Computed values

| crystal | symmetry | system | method | ab-plane electron-phonon resistivity at 300 K [μΩ-cm] | 300 K lattice-scattering resistivity along c [μΩ-cm] | EPC constant λ | 300 K electron mean free path [nm] |
|---|---|---|---|---|---|---|---|
| Al1 Sc1 Zn2 | P4/mmm | - | r2SCAN meta-GGA | 15.54 | 12.34 | 0.456 | 6.830 |
| NbNiSi | I4/mmm | on the lattice of ZrNiSi | r2SCAN meta-GGA | 48.15 | 29.47 | 0.348 | 3.836 |
| MgZr | P4/nmm | - | r2SCAN meta-GGA | 16.74 | 29.40 | 0.354 | 11.01 |
| Al3 Co1 Ta2 | R-3m | at 10 GPa | r2SCAN meta-GGA | 36.31 | 27.70 | 0.356 | 4.418 |
| SbCu | P63/mmc | - | r2SCAN meta-GGA | 13.63 | 12.97 | 0.678 | 6.967 |
| Rh3 Ti1 Y2 | P4/mmm | - | r2SCAN meta-GGA | 27.78 | 27.18 | 0.386 | 6.066 |
| Au1 Co1 In3 | P3m1 | at 6 GPa | r2SCAN meta-GGA | 7.438 | 15.14 | 0.139 | 22.05 |
| B2 Co2 Hf1 | I4/mmm | - | r2SCAN meta-GGA | 11.01 | 4.781 | 0.242 | 12.59 |